First-principles data

## complex of one oxygen vacancy and 2 hydrogen atoms near the a-SiO2/a-InGaZnO4 interface, distance from interface 1 into the amorphous InGaZnO4: 6.4 Å
DFT-HSE06 results
remark: one site in one model; the passivant doesn't stay bonded at the defect; its depth differs with its charge
net spin moment (charge state +4): 0.00 μB

## interstitial C near the interface of SiO2 on 4H-SiC(1-100), 0.1 Å into the amorphous SiO2 from interface 1, bonded to 1 C + 1 O + 1 Si at charge +2, bonded to 1 C + 3 Si at charge -2
DFT-HSE06 results
remark: one site in one model
net spin moment (charge state +2): 0.00 μB
length of the C atom's shortest bond, to O (charge state +2): 1.306 Å
intrinsic atomic orbital (IAO) charge of the C atom (charge state +2): 0.07 e

## oxygen vacancy with incorporated nitrogen near the interface between amorphous Al2O3 and the amorphous InGaZn4O7 beneath it, distance from interface 1 into the amorphous Al2O3: 0.2 Å
DFT-HSE06 results
remark: one site in one model
net spin moment (charge state +2): 1 μB
length of the N atom's shortest bond, to O (charge state +2): 1.362 Å
intrinsic atomic orbital (IAO) charge of the N atom (charge state +2): -0.31 e
largest Hirshfeld spin of one atom, on N (charge state +2): 0.64 μB

## O dangling bond on a single Si near the SiO2/Si(001) interface (model 2), distance from interface 2 into the amorphous SiO2: 3.8 Å
DFT-HSE06 results
remark: one site in one model
net spin moment (charge state 0): 1 μB
length of the O atom's shortest bond, to Si (charge state 0): 1.655 Å
intrinsic atomic orbital (IAO) charge of the O atom (charge state 0): -0.50 e
largest Hirshfeld spin of one atom, on O (charge state 0): 0.86 μB

## an O vacancy with added 2 H near the interface of HfO2 on Si(001), 0.3 Å into the amorphous HfO2 from interface 1, the upper (001) face of Si against HfO2
DFT-HSE06 results
remark: one site in one model; the passivant doesn't stay bonded at the defect; its depth differs with its charge
net spin moment (charge state +2): 0.00 μB

## phosphorus substituting for selenium in a free-standing 2H Janus MoSSe single layer
DFT-HSE06 results
remark: such sites, shapes and spins missed their lab check
net spin moment (charge +1): 0.0 μB
distance from the P atom to its nearest neighbour, Mo (charge +1): 2.34 Å
net spin moment (charge 0): 1 μB
distance from the P atom to its nearest neighbour, Mo (charge 0): 2.35 Å
Bader charge of the P atom (charge 0): -0.43 e
net spin moment (charge -1): 0.0 μB

## a Si vacancy near the interface of Si4O5N2 on Si(001), 0.6 Å into the Si from interface 2, at a site bonded to 2 O + 2 Si
DFT-HSE06 results
remark: one site in one model
net spin moment (charge state +2): 0.00 μB
shortest distance across the vacancy, O-Si (charge state +2): 1.57 Å

## O vacancy near the monoclinic-HfO2(001)/amorphous-SiO2 interface, distance to interface 2 = 6.2 Å, in a-SiO2, Si coordination number 2
DFT-HSE06 results
remark: one site in one model
net spin moment (charge state 0): 0.00 μB
shortest distance across the vacancy, Si-Si (charge state 0): 2.42 Å

## N DB with three Ga back bonds near the Si3N4/GaN interfaces on the polar faces, distance from interface 2 1.0 Å, within GaN, (000-1) N-face in contact with Si3N4
DFT-HSE06 results
remark: one site in one model
net spin moment (charge state 0): 1 μB
length of the N atom's shortest bond, to Ga (charge state 0): 1.91 Å
intrinsic atomic orbital (IAO) charge of the N atom (charge state 0): -0.60 e
largest Hirshfeld spin of one atom, on N (charge state 0): 0.70 μB

## hydrogen interstitial near the heterointerface of an amorphous Al2O3 film on amorphous InGaZnO4, depth of 0.1 Å in amorphous Al2O3 from interface 2, 1 O neighbor(s) in charge state +1, 1 Ga neighbor(s) in charge state -1
DFT-HSE06 results
remark: one site in one model; its depth differs with its charge
net spin moment (charge state +1): 0.00 μB
length of the H atom's shortest bond, to O (charge state +1): 0.970 Å
intrinsic atomic orbital (IAO) charge of the H atom (charge state +1): 0.40 e

## substitutional Cu on the S site in freestanding 2H-MoS2 monolayer
DFT-HSE06 results
remark: such sites, shapes and spins missed their lab check
net spin moment (charge +1): 0.0 μB
distance from the Cu atom to its nearest neighbour, Mo (charge +1): 2.66 Å
Bader charge of the Cu atom (charge +1): 0.18 e
net spin moment (charge 0): 1 μB
distance from the Cu atom to its nearest neighbour, Mo (charge 0): 2.64 Å
Bader charge of the Cu atom (charge 0): 0.16 e

## oxygen interstitial near the heterointerface of an amorphous Al2O3 film on amorphous InGa3Zn2O8, 6.4 Å into the amorphous InGa3Zn2O8 from interface 2, bonded to 1 O at charge +2, bonded to 1 Ga + 2 In + 1 Zn at charge -2
DFT-HSE06 results
remark: one site in one model
net spin moment (charge state +2): 2 μB
length of the O atom's shortest bond, to O (charge state +2): 1.198 Å
intrinsic atomic orbital (IAO) charge of the O atom (charge state +2): 0.08 e
largest Hirshfeld spin of one atom, on O (charge state +2): 0.99 μB

## Zn on Ga's site in free-standing monolayer GaS
DFT-HSE06 results
remark: such sites, shapes and spins missed their lab check
net spin moment (charge +1): 0.0 μB
distance from the Zn atom to its nearest neighbour, S (charge +1): 2.24 Å
Bader charge of the Zn atom (charge +1): 0.94 e
net spin moment (charge 0): 1 μB
distance from the Zn atom to its nearest neighbour, S (charge 0): 2.30 Å
Bader charge of the Zn atom (charge 0): 0.79 e

## Ge_db + H (site back-bonded to three Ge) near the interface of a HfO2 film on a Ge(001) substrate, distance from interface 2 0.6 Å, within Ge, underside (001) face adjoining HfO2
DFT-HSE06 results
remark: one site in one model
net spin moment (charge state 0): 0.00 μB

## N_Se defect in a free-standing GaSe monolayer
DFT-HSE06 results
remark: such sites, shapes and spins missed their lab check
net spin moment (charge -1): 0.0 μB
distance from the N atom to its nearest neighbour, Ga (charge -1): 1.90 Å
Bader charge of the N atom (charge -1): -1.56 e

## free-standing graphene sheet with one S atom on it and a V6 pore (one missing hexagon) whose 6 edge atoms are replaced by O, at the transition state for permeation
r²SCAN+rVV10 results
net spin moment: 2 μB

## H_i in the interfacial region of Si3N4 on Si(001), d = 0.5 Å into Si from interface 1, N-bonded (1) for q = +1, Si-bonded (2) for q = -1
DFT-HSE06 results
remark: one site in one model
net spin moment (charge state +1): 0.00 μB
length of the H atom's shortest bond, to N (charge state +1): 1.017 Å
intrinsic atomic orbital (IAO) charge of the H atom (charge state +1): 0.29 e

## atomic selenium (one atom) on a freestanding monolayer h-BN nanosheet with a single N-site vacancy, the relaxed defect's two sides differ, and one is called the upper, where it lands from above
rev-vdW-DF2 on r²SCAN+rVV10 geometries results
net spin moment: 1 μB

## near-interface oxygen vacancy in a-HfO2/a-InGa3Zn2O8, z = 2.6 Å into a-InGa3Zn2O8 (z = 0 at interface 2), bonding neighbors: 1 Ga, 1 In, 1 Zn
DFT-HSE06 results
remark: one site in one model
net spin moment (charge state +1): 1 μB
shortest distance across the vacancy, Zn-In (charge state +1): 3.59 Å
largest Hirshfeld spin of one atom, on In (charge state +1): 0.22 μB

## O substituting for N in free-standing single-layer h-BN
DFT-HSE06 results
remark: such sites, shapes and spins missed their lab check
net spin moment (charge +1): 0.0 μB
distance from the O atom to its nearest neighbour, B (charge +1): 1.49 Å
Bader charge of the O atom (charge +1): -1.64 e
net spin moment (charge 0): 1 μB
distance from the O atom to its nearest neighbour, B (charge 0): 1.44 Å
Bader charge of the O atom (charge 0): -1.66 e

## hydrogen interstitial near the heterointerface of an amorphous HfO2 film on amorphous Al2O3, depth of 0.8 Å in amorphous Al2O3 from interface 2, 1 O neighbor(s) in charge state +1, 2 Hf neighbor(s) in charge state -1
DFT-HSE06 results
remark: one site in one model
net spin moment (charge state -1): 0.00 μB
length of the H atom's shortest bond, to Hf (charge state -1): 1.9 Å
intrinsic atomic orbital (IAO) charge of the H atom (charge state -1): -0.25 e

## oxygen vacancy with incorporated nitrogen near the interface between amorphous HfO2 and the amorphous In3GaZn2O8 beneath it, distance from interface 1 into the amorphous HfO2: 0.1 Å
DFT-HSE06 results
remark: one site in one model
net spin moment (charge state +4): 1 μB
length of the N atom's shortest bond, to O (charge state +4): 1.293 Å
intrinsic atomic orbital (IAO) charge of the N atom (charge state +4): 0.06 e
largest Hirshfeld spin of one atom, on N (charge state +4): 0.47 μB

## isolated N atom on suspended pristine monolayer h-BN, where the atom lands
HSE06-D3(BJ) on r²SCAN+rVV10 geometries results
net spin moment: 1 μB
calculated gap between the filled and empty levels at Γ (in a periodic sheet of 72 atoms): 3.17 eV

## substitutional Y on the Te site in freestanding 2H-MoTe2 monolayer
DFT-HSE06 results
remark: such sites, shapes and spins missed their lab check
net spin moment (charge -1): 0.0 μB
distance from the Y atom to its nearest neighbour, Mo (charge -1): 2.92 Å
Bader charge of the Y atom (charge -1): 1.48 e

## one H2 molecule on free-standing monolayer 1H-WSe2 with one Se vacancy in the upper face, dissociated and chemisorbed
r²SCAN+rVV10 results
remark: one such state, which may not be the lowest
net spin moment: 0.00 μB

## Si dangling bond (backed by two Si and one O) with P in place of the Si near the interface of Al2O3 on Si(001), depth 0.6 Å in the Si, upper (001) face against Al2O3, interface 1
DFT-HSE06 results
remark: one site in one model
net spin moment (charge state +1): 1 μB
length of the P atom's shortest bond, to O (charge state +1): 1.592 Å
intrinsic atomic orbital (IAO) charge of the P atom (charge state +1): 0.64 e
largest Hirshfeld spin of one atom, on P (charge state +1): 0.48 μB

## free-standing monolayer phosphorene with an Sb adatom
DFT-HSE06 results
remark: such sites, shapes and spins missed their lab check
net spin moment (charge +1): 0.0 μB
distance from the Sb atom to its nearest neighbour, P (charge +1): 2.52 Å
height of the Sb atom above the sheet's outer atomic plane (charge +1): 1.73 Å
Bader charge of the Sb atom (charge +1): 0.44 e
net spin moment (charge 0): 1 μB
distance from the Sb atom to its nearest neighbour, P (charge 0): 2.45 Å

## hydrogen interstitial near the heterointerface of an amorphous HfO2 film on amorphous InGaZnO4, depth of 1.3 Å in amorphous HfO2 from interface 1, 1 O neighbor(s) in charge state +1, 2 Hf neighbor(s) in charge state -1
DFT-HSE06 results
remark: one site in one model; its depth differs with its charge
net spin moment (charge state -1): 0.00 μB
length of the H atom's shortest bond, to Hf (charge state -1): 1.927 Å
intrinsic atomic orbital (IAO) charge of the H atom (charge state -1): -0.29 e

## one Sb atom on free-standing monolayer 1T-PtSe2 with one Se vacancy in the upper face, at the transition state for passing through
r²SCAN+rVV10 results
net spin moment: 1 μB

## H interstitial near the interface of coherent Si0.5Ge0.5 on Si(001), 8.1 Å from interface 1 toward the Si0.5Ge0.5 bulk, bonded to 1 Ge and 1 Si when q = +1, to 1 Si when q = -1
DFT-HSE06 results
remark: one site in one model
net spin moment (charge state +1): 0.00 μB
length of the H atom's shortest bond, to Si (charge state +1): 1.561 Å
intrinsic atomic orbital (IAO) charge of the H atom (charge state +1): -0.11 e

## near-interface oxygen vacancy in a-ZrO2/a-Al2O3, distance to interface 2 = 3.1 Å, in a-Al2O3, Al coordination number 3
DFT-HSE06 results
remark: one site in one model; the defect moves or rebonds away from this site
net spin moment (charge state +2): 0.00 μB
shortest distance across the vacancy, Al-Al (charge state +2): 3.06 Å

## N on O's site in free-standing monolayer SnO
DFT-HSE06 results
remark: such sites, shapes and spins missed their lab check
net spin moment (charge -1): 0.0 μB
distance from the N atom to its nearest neighbour, Sn (charge -1): 2.17 Å
Bader charge of the N atom (charge -1): -1.66 e
net spin moment (charge -2): 1 μB
distance from the N atom to its nearest neighbour, Sn (charge -2): 2.15 Å
Bader charge of the N atom (charge -2): -1.66 e